Calculated properties

interstitially incorporated Ag in amorphous Zr41Si11N48, relaxed from the largest voids, site-averaged / DFT (r2SCAN) (remark: a learned potential made the glass) / QTAIM charge of Ag at the equilibrium position: -0.30 e / V_Bader(Ag) at the energy minimum: 20.4 Å3 / magnetic moment on Ag at its relaxed site: 0 μB / equilibrium distance between Ag and the closest atom: 2.40 Å
OsAl (space group #221), Ag_Al center / DFT (r2SCAN) / q_Bader(Ag): -0.06 e / magnetic moment on the Ag atom: 0 μB / defect relaxation volume: 4.0 Å3 / shortest silver-osmium distance: 2.63 Å / shortest silver-aluminum distance: 3.00 Å
an extra Ag atom in amorphous silicon oxycarbide with 9% C and no H, charge -1, mean over cells' lowest sites / DFT (r2SCAN) (remark: the glass is a bond-switching model) / QTAIM charge of Ag: 0.07 e / total spin magnetic moment: 0.0 μB
ZrN (space group #225), added Ag atom, occupying a N site after displacing its N atom / DFT (r2SCAN) / q_Bader(Ag): -0.98 e / magnetic moment on the Ag atom: 0 μB / defect relaxation volume: 26.9 Å3 / shortest silver-nitrogen distance: 2.05 Å / shortest silver-zirconium distance: 2.48 Å
an extra Ag atom in amorphous HfSiO4, charge 0, mean over cells / DFT (r2SCAN) (remark: a learned potential made the glass; charge or spin leaves the guest in some cells) / atoms-in-molecules charge of Ag at the migration TS: 0.67 e / net spin moment at the transition state of migration: 1 μB / first-neighbor distance of Ag at the saddle point for migration: 2.20 Å / elastic strain energy of the glass network at the migration transition state: 1.94 eV